Simulation summary

At the LAK + Boltzmann transport level, adatom-roughened RuAl(110) (CsCl prototype, host atoms on random lattice sites, θ = 0.5 ML) (2-sample average, 101 Å² lateral cell) (remark: the same calculation in r2SCAN missed its lab check on pure metals; a lower electronic state was found but not used) shows a diffuseness 1 - p of electron scattering (share of drift momentum lost, 0 if specular) of 0.772, an added resistivity times thickness per surface of a thick film (averaged over current directions) of 8.46 μΩ cm nm, an added resistivity times thickness per surface of a thick film (current along [001]) of 4.64 μΩ cm nm and an added resistivity times thickness per surface of a thick film (current along [1-10]) of 12.28 μΩ cm nm.
According to r²SCAN ΔSCF on r²SCAN+rVV10 geometries, an Al atom (in C3H8AlO2; bonded to 2 O, and to 3 O of the surface) of the adsorbed product of the step O-AlMe(OiPr)* + H2O → O-Al(OH)(OiPr)* + CH4 (earlier: AlMe2(OiPr) monomer binds at O-H and loses Me as CH4) on hydroxyl-covered (0001) face of alpha-Al2O3 bearing 15.3 bridged OH groups per square nanometre (adsorbed at a surface density of 0.73 × 10¹⁴ per cm²) (remark: its lab check passed, but had no case like this; its calibration, in a metal, may not carry over; the product may have lower forms) has a core-level Al 2p3/2 binding energy (from the vacuum level of the adsorbate-free surface, calibrated to one measured line) of 77.74 eV.
At the one-shot HSE06 on r²SCAN+rVV10 orbitals and geometries level, a free-standing (010) slab of monoclinic (P21/c) ZrO2 with 6 cation layers (H2O coverage of 3 per 27 Å² on each side) (remark: not checked against measurements; some molecules are loosely bound and turn easily; sensitive to the arrangement of H; the k-mesh can miss a band edge) shows an electron affinity (from the bulk band edge, mean of both faces) of 1.19 eV.
According to DFT-LDA, wurtzite Al0.83Sc0.17N doped with O (6.25% of anion sites), charge-compensated by cation vacancies (2.08% of cation sites) (cell and ions relaxed to zero stress, one Al39Sc8N45O3 SQS cell, single ferroelectric domain) (remark: the same calculation in r2SCAN+rVV10 missed its lab check) has a piezoelectric constant d33 of 15.2 pm/V, a piezoelectric constant d31 of -5.5 pm/V, a piezoelectric constant d15 of -3.0 pm/V and a piezoelectric constant d33,f of a clamped film (along c) of 9.53 pm/V.
At the rev-vdW-DF2//r²SCAN+rVV10 level, PH3 on hydroxylated β-Ga2O3(010) (5.8 terminal and 5.8 bridging OH per nm²) (0.73 intact molecules per nm²) (remark: not checked against measurements) shows an adsorption energy (negative if bound) of -0.35 eV.
According to PBEsol on HSE06 geometries, an O self-interstitial in wurtzite ZnO (defect charge +1, electron spin 1/2, point symmetry ~C1) has a net spin on all the O atoms of 0.90 electrons and a net spin on all the Zn atoms of 0.10 electrons.
At the rev-vdW-DF2 level, a single molybdenum atom substituted into the ruthenium lattice 3.0 Å beneath the (10-10) face shows a height of Mo above the clean surface's top atoms of -2.99 Å, a displacement of Mo from the lattice site of 0.02 Å, a distance from Mo to the nearest Ru of 2.65 Å, a Bader charge of Mo of 0.78 e and a largest displacement of a host atom of 0.02 Å.
According to HSE06 hybrid DFT, interstitial-type H defect near the interface of a monoclinic HfO2(001) layer on non-crystalline SiO2 (4.4 Å deep in the amorphous SiO2 measured from interface #2, number of bonds: 1 to O for charge +1 e, 1 to Si for charge -1 e) (remark: one site in one model; a metastable level; this method missed its lab check; includes rebonding) has a mass-weighted displacement ΔQ between the charge states (0/-1) of 7.4 amu^½ Å.
According to r²SCAN+rVV10//rev-vdW-DF2, the reaction SiCH3(a) → CH3(a) + Si(a) on NbSi2(10-12) (Si termination) (remark: not checked against measurements) has a reaction energy (each species adsorbed separately) of 0.21 eV.
According to HSE06 hybrid DFT, a H interstitial complexed with a F interstitial in c-Si (ground-state configuration in each charge state) has a relaxation volume (charge 0) of 15.2 Å³, a slope of the formation energy with tensile biaxial strain in the (001) plane (charge 0) of -117 meV/%, a slope of the formation energy with tensile strain under uniaxial stress along [110] (charge 0, minimum over orientations) of -94 meV/% and a slope of the formation energy with tensile strain under uniaxial stress along [110] (charge 0, maximum over orientations) of -16 meV/%.
At the r²SCAN + Landauer transport level, the Σ37 (750)[001] symmetric tilt grain boundary in bcc W (remark: this method missed its lab check) shows a specific resistance of 1.33 fΩ m², a mean electron reflection probability of 52.2 % and a Landauer conductance per area of 0.3935 ×10¹⁵ S/m².
At the r²SCAN+rVV10 level, a Ta atom occupying a Ge lattice site in alpha-GeTe (space group No. 160) shows a Bader charge of the Ta atom (defect charge +3) of 1.36 e, a Bader charge of the Ta atom (defect charge +2) of 1.29 e and a Bader charge of the Ta atom (defect charge +1) of 1.18 e.
According to HSE06 on r²SCAN+rVV10 geometries, wz-ZnO with a cation-site Mg concentration of 16.7% (uniform switching path through layered-hexagonal, (0001) film, ε_biax = +1%, one quasirandom Zn40Mg8O48 cell) has a computed band gap (at the transition state) of 3.31 eV.
At the r²SCAN ΔSCF on r²SCAN+rVV10 geometries level, an O atom (in CO; bonded to C) of reacted COS (split into CO (on Ir) and S (on Ir)) on bare Ir(111) (coverage 0.98 per nm²) (remark: not checked against measurements; other products may be lower) shows a core-level O 1s binding-energy shift (relative to O bonded to C in gaseous COS, after adding the adsorbate-free surface's work function) of -2.74 eV, an initial-state part of the O 1s shift (relative to O bonded to C in gaseous COS, after adding the adsorbate-free surface's work function) of 0.33 eV and a final-state (screening) part of the O 1s shift (relative to O bonded to C in gaseous COS, after adding the adsorbate-free surface's work function) of -3.07 eV.
According to r²SCAN ΔSCF on r²SCAN+rVV10 geometries, a Cl atom (bonded to Ta; Cl-Ta 2.26 Å; one of 2 alike) of intact adsorbed TaCl5 on O(2×1)/Mo(110) with threefold-hollow adsorption at θ_O = 0.5 (adsorbed at a surface density of 0.89 × 10¹⁴ per cm²) (remark: not checked against measurements; at best metastable, as a reacted form is lower) has a core-level Cl 2p3/2 binding-energy shift (relative to Cl bonded to Ta in gaseous TaCl5, 2.32 Å from its heavy neighbour, after adding the adsorbate-free surface's work function) of -1.54 eV, an initial-state part of the Cl 2p3/2 shift (relative to Cl bonded to Ta in gaseous TaCl5, 2.32 Å from its heavy neighbour, after adding the adsorbate-free surface's work function) of 0.74 eV and a final-state (screening) part of the Cl 2p3/2 shift (relative to Cl bonded to Ta in gaseous TaCl5, 2.32 Å from its heavy neighbour, after adding the adsorbate-free surface's work function) of -2.28 eV.
According to r²SCAN+rVV10, the etch step (*O)3Si(OCH3) + H2O(g) → (*O)2Si(OCH3)(OH) + *OH (H2O breaking the Si-O back bond) on hydroxylated (101) face of α-cristobalite (SiO2) bearing 4.9 Q³ silanols per nm² (lateral cell size: 1.63 nm²) has a length of the new Si-O bond in the product of 1.61 Å and a length of the new O-H bond in the product of 0.97 Å.
At the r²SCAN+rVV10 level, a polar Pca2_1 Hf0.5Zr0.5O2(001) slab between the C faces of two TaC(111) electrodes shorted together (8 cation planes thick, ordered alloy, rock-salt TaC strained to fit the film, single domain, polarization counted from cubic fluorite, at the interface that the polarization points away from) (remark: not checked against measurements; an electrode reconstructed; an interface reacted) shows a distance from the film's outermost cations to the electrode's first plane of 1.99 Å, a buckling of the electrode's first plane of 0.87 Å, a Bader charge of the nearer half of the electrode of 2.34 e/nm², a mean Bader charge of the film's outermost O of -1.25 e and a greatest height of the film's O beyond its outermost cations of 2.47 Å.
At the r2SCAN meta-GGA level, V_O containing one H in amorphous In_2Ga_1Zn_3O_x (In–H–In bridge in charge state -1, bonds of 1.88 and 2.20 Å, min. H···O separation 2.76 Å) (remark: a learned potential made the glass; this method's wavenumbers just missed their lab check) shows a highest harmonic wavenumber of H of 1252 cm-1 and a Bader charge of H of -0.47 e.
According to LC-ωPBE-D3(BJ)/SMD//B3LYP-D4, the aqueous Si(OH)3-OSiH3 + HF2⁻ reaction (Si–O cleavage, SiO2 cluster model) (3 extra explicit H2O, [etchant] = 1 M, associative pathway) (remark: this method missed its lab check) has a Gibbs energy of the reactant complex relative to the separated reactants (25 °C) of 19.6 kJ/mol, a Gibbs energy of the first transition state relative to the separated reactants (Si-F forms and H transfer, 25 °C) of 51.4 kJ/mol, a Gibbs energy of the intermediate relative to the separated reactants (adduct, 25 °C) of 36.8 kJ/mol, a Gibbs energy of the second transition state relative to the separated reactants (Si-O breaks and H transfer, 25 °C) of 48.2 kJ/mol and a Gibbs energy of the product complex relative to the separated reactants (25 °C) of 12.2 kJ/mol.
According to r²SCAN + SOC + Boltzmann transport with a constant mean free path, Pd3As (space group No. 82) (structure optimized with r2SCAN) (remark: not checked against measurements) has a transverse orbital magnetoresistance Δρ/ρ (averaged over three axes, with field times mean free path at 100 T nm) of 3.0 %, a transverse orbital magnetoresistance Δρ/ρ (averaged over three axes, with field times mean free path at 1000 T nm) of 85 %, a longitudinal orbital magnetoresistance Δρ/ρ (averaged over three axes, with field times mean free path at 100 T nm) of 1.2 % and a longitudinal orbital magnetoresistance Δρ/ρ (averaged over three axes, with field times mean free path at 1000 T nm) of 27 %.
At the B2GP-PLYP-D3(BJ)//ωB97X-D3(BJ) level, gaseous Bi(vinyl) (name: vinylbismuth) (remark: the singlet is spin-contaminated, so the true gap is probably about twice this) shows an electronic energy of the singlet relative to the triplet of 0.30 eV.
According to r²SCAN+rVV10//rev-vdW-DF2, Ti(C2H4)(CH3)Cl2/γ-TiAl(110) (Al-terminated) (remark: the same calculation in rev-vdW-DF2 missed its lab check; the slab's lower magnetic state isn't used) has a formation energy (against Ti(s), CH4(g), HCl(g) and H2(g)) of -2.05 eV.
At the rev-vdW-DF2 level, adsorbed SiH2SiH2 on Si–Ti-terminated C54-TiSi2(131) (lattice constants ordered a < b < c) (remark: some starts fell apart, so it may be short-lived) shows a net Bader charge on the adsorbate of -0.50 e, a work function change on adsorption (one adsorbate per 1.11 nm²) of 0.04 eV and a highest harmonic wavenumber of the adsorbate of 2124 cm-1.
At the r²SCAN+rVV10 level, wz-AlN with a cation-site Sc concentration of 50% ((0001) film, biaxial strain ε = +2%, one quasi-random cation arrangement in an Al24Sc24N48 cell) (remark: not checked against measurements) shows a longitudinal sound speed along c at open circuit of 7.80 km/s.
At the rev-vdW-DF2 level, Si in place of one Co atom 3.8 Å below the Co/Si-terminated CoSi2(110) surface shows a height of Si above the clean surface's top atoms of -3.69 Å, a displacement of Si from the lattice site of 0.10 Å, a distance from Si to the nearest Si of 2.47 Å, a Bader charge of Si of -0.60 e and a largest displacement of a host atom of 0.29 Å.
At the HSE06 hybrid DFT level, a H interstitial complexed with a H interstitial in CaF2 (space group No. 225) (ground-state configuration in each charge state) (remark: not checked against measurements) shows a lowest principal value of the elastic dipole (positive if it expands the crystal) (charge 0) of 2.1 eV, a middle principal value of the elastic dipole (positive if it expands the crystal) (charge 0) of 3.0 eV and a highest principal value of the elastic dipole (positive if it expands the crystal) (charge 0) of 3.0 eV.
At the transition-state theory on RPBE level, a single Co adatom on Co(0001) with 25% of the surface-layer atoms replaced by Sn (remark: not checked against measurements; the added element's arrangement is assumed) shows a rate per path of hopping in the easiest direction (25 °C) of 170 s⁻¹, a rate per path of hopping in the easiest direction (100 °C) of 19000 s⁻¹, a rate per path of hopping in the easiest direction (250 °C) of 4.1e+06 s⁻¹ and a rate per path of hopping in the easiest direction (400 °C) of 8.1e+07 s⁻¹.
According to HSE06 hybrid DFT, F on O's site in amorphous InGaZnO4 (at an O site originally bonded to Ga at 1.89 Å, Zn at 2.07 Å, In at 2.13 Å, Zn at 2.15 Å) (remark: a learned potential made the glass; not checked against measurements; one site in one model; includes a lasting rearrangement of the glass) has a transition level below conduction band (+1/-1) of -0.60 eV.
At the HSE06 on r²SCAN geometries level, an O atom (bonded to 4 In; 3.20 Å from the defect) at an O vacancy holding one H (charge +1; as H on metal; the missing O was bonded to 4 In; nearest metals In at 1.9 Å, In at 2.2 Å, In at 2.3 Å, In at 2.5 Å and In at 3.7 Å) in amorphous In2O3 (remark: such values missed their lab check; a learned potential made the glass) shows a quadrupole coupling C_Q of ¹⁷O of -2.15 MHz.
According to r²SCAN+rVV10 with PBEsol's Born charges and ε∞, anatase TiO2 with 1 Be for Ti and 2 F for O in 8 formula units (lowest arrangement found, stress-free, space group P1, the ideal anatase cell's axes a ≤ b, single domain at 0 K and fixed strain) (remark: this method missed its lab check; the cell is polar, so this may be a frozen ferroelectric's response) has a permittivity between fields of ±1 MV/cm (along a) of 48.7, a polarization induced by 1 MV/cm (along a, in the stiffer sense) of 4.17 μC/cm², an energy density stored at 1 MV/cm (along a, in the stiffer sense) of 2.06 J/cm³, a polarization induced by 1 MV/cm (along a, in the softer sense) of 4.29 μC/cm² and an energy density stored at 1 MV/cm (along a, in the softer sense) of 2.13 J/cm³.
According to r²SCAN-D4//ωB97X-D3(BJ), the gas-phase dissociative ionization e⁻ + WO(OH)2 → WO(OH) + OH⁺ + 2 e⁻ (remark: not checked against measurements) has a thermochemical threshold energy at 0 K of 18.18 eV.
At the optB88-vdW//rev-vdW-DF2 level, the reaction Al(CH3)2* + NiCl2* → Al(CH3)2Cl* + NiCl* on Al/Ni-terminated NiAl(110) (remark: the same calculation in rev-vdW-DF2 missed its lab check; the saddle is only one stage's, and another may be higher; DFT didn't follow the whole path) shows an activation barrier from the separately adsorbed reactants of 0.36 eV.